## Zr6C3N2 (C2/m, no. 12)
DFT (r2SCAN) results
mean distance from the Zr site to its 5 nearest neighbours: 2.317 Å